crystal & symmetry & case & theory & remark & result \\
\hline
Cu$_2$CdSiSeS$_3$ & No. 8 & - & r²SCAN & - & maximum directional lattice thermal conductivity at room temperature from the Boltzmann transport equation with r2SCAN 4.51 W/m-K \\
Cu$_2$InAlSe$_4$ & No. 82 & - & AMSET without the carriers' screening of phonons (r2SCAN's bands fitted to HSE06's, with spin-orbit coupling) & - & relative contribution of polar optical phonons to electron scattering in the pure crystal at 600 K 94 %; n-type power factor anisotropy at 600 K (AMSET, best-axis peak over worst-axis value at the same doping) 1.2; AMSET power factor at 600 K and optimal electron doping along the most favourable axis 7.4 μW/(cm K²); electrical conductivity σ calculated with AMSET for 10¹⁹ cm⁻³ electron doping at 600 K 265 S/cm; electron drift mobility μ computed using AMSET at a carrier density of 10¹⁹ cm⁻³ and 600 K 165 cm2/V·s \\
Ti3GeO8 & Cmmm & - & r2SCAN+rVV10 & - & formation energy per atom -3.0 eV/atom \\
K$_4$BeAs$_2$ & No. 166 & - & HSE06 & - & calculated direct gap E$_g$^dir 1.54 eV; calculated band gap in the presence of spin-orbit coupling 1.46 eV; calculated density 2.16 g/cm³; formation energy ΔE$_{cp}$ relative to the most competing phases -54 meV per atom \\
BaTe$_3$ (barium tritelluride) & No. 113 & wavelength: 980, thickness: 1500, diameter: 20, bias: 2, gap: HSE06, bands: hse06, hole mobility: 40 & a photodiode's simulation (drift-diffusion from r2SCAN+rVV10 and HSE06, with an input set by hand) & with an input set by hand & quantum efficiency under 980 nm illumination 0.00 %; bandwidth × quantum efficiency 0.00 GHz \\
Cu$_2$BeGeS$_4$ & No. 82 & - & r²SCAN & - & calculated density 4.08 g/cm³; formation energy ΔE$_{cp}$ relative to the most competing phases -1 meV per atom; crystal binding energy relative to isolated atoms 4.03 eV/atom \\
YSbO$_4$ & No. 14 & - & DD-RSH-CAM with spin-orbit coupling & - & calculated DD-RSH-CAM minimum direct gap minus fundamental gap 0.11 eV \\
CuCd$_2$GaS$_4$ & No. 121 & - & r²SCAN & - & shear modulus μ 24 GPa; Young's modulus E 65 GPa \\
Mn$_5$O$_8$ & No. 12 & - & Boltzmann equation in the hybrid HSE06 & without scattering by spins & HSE06 Boltzmann-transport lattice thermal conductivity anisotropy (highest/lowest direction) at room temperature 1.79; HSE06-BTE phonon thermal conductivity at room temperature, minimised over all directions 9.48 W/m-K; average lattice thermal conductivity at room temperature from the Boltzmann transport equation (HSE06) 13.86 W/m-K \\
YbHg$_2$(11-21) surface & No. 191 & - & r²SCAN & - & work function 3.5 eV \\
YBiTe & No. 129 & - & r2SCAN+rVV10 & - & calculated band gap 0.0 eV \\
K$_3$ScSi$_2$O$_7$ & No. 194 & - & PBE0 & - & static ε$_r$ 8 \\
Y2FeSbO7 & Imma & - & HSE06 & - & calculated direct gap E$_g$^dir 3.59 eV; calculated band gap in the presence of spin-orbit coupling 3.38 eV \\
Tl2GeTe5 & P4/mbm & - & r2SCAN+rVV10 & - & atomic volume 32 Å^3/atom \\
BiTiNbO$_6$ & No. 33 & - & r2SCAN+rVV10 & - & formation energy per atom -2.7 eV/atom \\
tetragonal diplatinum silicide & - & wavelength: 633, thickness: 10 & r²SCAN & - & b* (yellowness/blueness) 3; CIELAB chroma 4; fraction of incident solar radiation absorbed by a flat surface 33 %; T$_{vis}$ (daylight, 10 nm thick film) 27 %; spectral width of the hyperbolic region 0.00 eV; polarization contrast in reflectance at 633 nm 21 points \\
Al$_4$SiO$_8$ & No. 12 & - & Boltzmann equation in r2SCAN & - & relative coherence contribution to the lattice thermal conductivity at room temperature (BTE, r2SCAN) 1.99 %; κ$_{ph}$ anisotropy ratio (max/min, 300 K, r2SCAN-BTE) 2.41; κ$_{lat}$ along the lowest-conductivity axis (T = 300 K, BTE, r²SCAN) 17.18 W/m-K; average frequency-normalised phonon linewidth at room temperature (Boltzmann transport, r2SCAN) 1.02 %; κ$_l$,avg (300 K, phonon BTE, r2SCAN) 27.82 W/m-K; r2SCAN orientationally averaged lattice thermal conductivity κ$_{lat}$ for 20 nm grains at room temperature 9.82 W/m-K \\
Cs2Li2As & I4/mmm & - & r²SCAN & - & transparency bandwidth above the lowest plasmon energy 0.39 eV; spectral width of the hyperbolic region 0.54 eV; CIELAB chroma 14; lightness L* 42; a* value 10; b* (yellowness/blueness) -9 \\
Ba$_3$In$_4$O$_9$ & No. 155 & - & AMSET without the carriers' screening of phonons (r2SCAN's bands fitted to HSE06's, with spin-orbit coupling) & - & μ$_h$ (AMSET, 600 K) 1 cm2/V·s; (S²σ)_max for hole doping (AMSET, T = 600 K) 3.2 μW/(cm K²); Seebeck coefficient calculated with AMSET at 600 K and a hole concentration of 10¹⁹ cm⁻³ 596 μV/K; p-type zT_max at 600 K for an assumed κ$_{lat}$ 0.18; hole mobility μ$_h$ at 600 K along the second-highest-mobility axis (AMSET) 1 cm2/V·s; polar optical phonon scattering rate of holes in the pure crystal at 600 K 871.6 per ps \\
MgSiAsP & No. 9 & - & HSE06 & - & calculated band gap 1.9 eV \\
Pb$_3$Mn$_5$V$_2$O$_{16}$ & No. 164 & - & r2SCAN+U & - & shear modulus μ 46 GPa; Young's modulus E 123 GPa \\
Mg2InPN4 & Pmn21 & (120) surface & r²SCAN & - & surface energy σ 1.6 J m⁻² \\
Mo4O4(PO4)5 & Cc & - & r2SCAN+rVV10 & the magnetic order is undecided & net magnetization 0.0 μB/atom \\
ZnAl2Te4 & I-4 & - & r²SCAN & - & maximum directional lattice thermal conductivity at room temperature from the Boltzmann transport equation with r2SCAN 6.60 W/m-K; increase in κ$_L$ from natural abundance to isotopically pure at room temperature in r2SCAN 3.2 % \\
Mn$_2$VO$_5$ & No. 15 & - & r2SCAN+U & - & min. optical phonon freq. (Γ point) 84 cm⁻¹ \\
Ag2GeS3 & Cmc21 & - & strained cells' levels (r2SCAN, without spin-orbit coupling) & - & electron deformation potential 5.4 eV \\
TiGaSi & No. 63 & - & r²SCAN & - & calculated density 5.40 g/cm³; formation energy ΔE$_{cp}$ relative to the most competing phases 26 meV per atom; crystal binding energy relative to isolated atoms 4.57 eV/atom; electronic DOS g(E$_F$) 0.50 per eV per atom \\
K$_2$W(O$_2$)$_4$ & No. 167 & - & r2SCANh & - & calculated band gap 3.9 eV \\
Cu$_2$B$_2$SeS$_3$ & No. 5 & gap: HSE06, wavelength: 589, thickness: 500 & r2SCAN+rVV10 with independent particles and HSE06's gap, where absorption reaches 1 per μm & 0.67 eV above the gap & optical absorption edge taken at α = 1 μm⁻¹ 3.21 eV \\
Ca3Si2O7 & P21/c & - & r2SCAN, Reuss's bound at 300 K & - & r2SCAN Reuss-averaged bulk modulus at room temperature 87.0 GPa \\
AlSiO$_3$ & No. 162 & temperature: 300 & HSE06 & - & lattice thermal conductivity along the c axis at room temperature (BTE, HSE06) 45.25 W/m-K \\
GeS$_2$ (germanium disulfide) & No. 227 & - & Boltzmann equation in r2SCAN & - & κ$_{ph}$ anisotropy ratio (max/min, 300 K, r2SCAN-BTE) 1.00; κ$_{lat}$ along the lowest-conductivity axis (T = 300 K, BTE, r²SCAN) 5.08 W/m-K; r2SCAN average phonon linewidth-to-frequency ratio at room temperature 2.8 %; κ$_l$,avg (300 K, phonon BTE, r2SCAN) 5.08 W/m-K \\